DFT results

DFT (PBEsol) predicts that a (100)-oriented surface of FeCo (space group No. 65) (4.2 Å thick layer) has a net magnetic moment of 2.31 μB per atom.
PET-OMat-S (machine-learned potential) predicts that Si₃GeSn₂ (space group No. 44) (remark: without LO-TO splitting) has a highest zone-center phonon frequency of 425 cm⁻¹.
DFT (PBE) predicts that Ti3GaO6 (space group R3) (remark: doubtful: it includes the strain energy of another functional's geometry) has a formation energy of -2.54 eV per atom.
Experiment gives KF (Fm-3m) an ionisation energy of 10.44 eV (photoelectric threshold). DFT (PBEsol) gives a (001)-oriented surface of rock-salt KF (8.1 Å thick layer) an ionization potential of 6.04 eV.
Experiment gives AlAs (F-43m) an electron affinity of 3.5 eV (300 K). DFT (PBEsol) gives a (110)-oriented surface of AlAs (12.2 Å thick layer) an electron affinity of 4.44 eV.
DFT (PBEsol) predicts that AlHf₄Ge (space group No. 97) (remark: doubtful) has an energy of mixing from Hf2Ge and Hf2Al in the I4/mcm structure of -20.16 meV/atom.
DFT (PBEsol) predicts that a neutral N vacancy in TaNbCN (space group R3m) (28-atom cell, from the pure elements) has a formation energy of 1.57 eV.
DFT (r2SCAN) predicts that a (11-20)-oriented surface of N-phase NbNaO₃ (11.0 Å thick layer) has an ionization potential of 6.79 eV.